Task: estimate the PBE0 result for In$_4$Al$_2$P$_3$Sb$_2$As in R3, #146.
Answer: calculated energy band gap 1.07 eV

Task: estimate the BEEF-vdW result for vanadium tin selenide (VSnSe$_4$) in P2/m, #10.
Answer: calculated energy band gap 0.00 eV

Q: What does HSE06 give for the (11$\bar{2}$0) Ta$_2$Mo$_2$CN surface in P$\bar{3}$m1, #164 (slab thickness = 9.3 Å)?
A: The calculated energy band gap is 0.00 eV.

Task: estimate the HSEsol result for indium bismuth oxide (InBiO$_2$) in R$\bar{3}$m, #166.
Answer: calculated energy band gap 0.00 eV

Task: estimate the HSE06 result for a (010)-oriented film of rubidium silver niobium sulfide (Rb$_2$AgNbS$_4$) (thickness: approx. 14 Å).
Answer: calculated energy band gap 2.59 eV

Q: What does HSE06 give for Pt$_4$Zn$_3$Ga intermetallic in I4/mmm, #139?
A: The calculated energy band gap is 0.00 eV.

Q: What does HSE06 give for Pb$_4$Mg$_2$Ge$_2$SeS$_7$ in Fmm2, #42?
A: The calculated energy band gap is 0.63 eV.

Task: estimate the HSE06 result for the (010) surface plane of PdNiAu$_2$Sn$_6$ intermetallic in P2$_1$/c, #14 (slab thickness = 12.8 Å).
Answer: calculated energy band gap 0.00 eV

Q: What does PBEsol give for the (110) surface plane of silver vanadium titanium sulfide (Ag$_2$V$_2$TiS$_6$) in C2/m, #12 (slab thickness = 9.5 Å)?
A: The calculated energy band gap is 0.00 eV.

Task: estimate the HSE06 result for Cu$_3$PtZn intermetallic in C2/c, #15.
Answer: calculated energy band gap 0.00 eV

Task: estimate the PBE0 result for Sb2Bi2Se3Te3 in Cm.
Answer: calculated energy band gap 1.04 eV

Q: What does HSE06 give for the (100) surface of FrNa2SbS4 in I-42m (7.3 Å film)?
A: The calculated energy band gap is 3.38 eV.

Task: estimate the HSE06 result for the (001) surface plane of bismuth aluminum telluride (BiAlTe$_3$) in P2$_1$/m, #11 (slab thickness = 21.4 Å).
Answer: calculated energy band gap 0.60 eV

Task: estimate the r2SCAN+SOC result for the (100) AgPSe surface in Pnma, #62 (slab thickness = 12.3 Å).
Answer: calculated energy band gap 0.00 eV

Experiment gives bulk SiO2 (phase not stated) a band gap of 9.0 eV (indirect).
Task: estimate the r2SCAN-L result for the (001) surface plane of low cristobalite (SiO$_2$) (slab thickness = 7.0 Å).
Answer: calculated energy band gap 3.84 eV

Q: What does WC give for Ta$_5$W$_3$ intermetallic in R32, #155?
A: The calculated energy band gap is 0.00 eV.

Q: What does r2SCAN give for the (100) surface of CaCo4As2 in P42/mnm (14.4 Å film)?
A: The calculated energy band gap is 0.00 eV.

Task: estimate the HSE06 result for the (11-20) surface of AgAl6 in R-3m (5.7 Å film).
Answer: calculated energy band gap 0.00 eV

Task: estimate the PBEsol result for Ca$_3$Pd$_2$Ag intermetallic in P4/mmm, #123.
Answer: calculated energy band gap 0.00 eV

Task: estimate the HSE06 result for the (10$\bar{1}$1) surface plane of lanthanum aluminum selenide (La$_2$Al$_2$Se) in R$\bar{3}$m, #166 (slab thickness = 14.9 Å).
Answer: calculated energy band gap 0.00 eV

Task: estimate the PBEsol result for a (110)-oriented film of Zr$_2$FeIn intermetallic (~9 Å thick, indexed on the ordered crystal's axes).
Answer: calculated energy band gap 0.00 eV

Task: estimate the HSE06 result for a (010)-oriented film of yttrium palladium sulfide (Y$_7$Pd$_2$S$_2$) (around 15 Å in thickness, indices relative to the ordered structure's axes, outermost Y exchanged for Bi).
Answer: calculated energy band gap 0.00 eV

Q: What does PBEsol give for a (100)-oriented film of barium gold germanide (BaAu$_3$Ge) (around 12 Å in thickness, indices relative to the ordered structure's axes, outermost Au exchanged for Zn)?
A: The calculated energy band gap is 0.00 eV.

Q: What does HSE06 give for the (11$\bar{2}$0) surface plane of barium gold phosphide (Ba$_2$AuP) in R3m, #160 (slab thickness = 6.8 Å)?
A: The calculated energy band gap is 1.15 eV.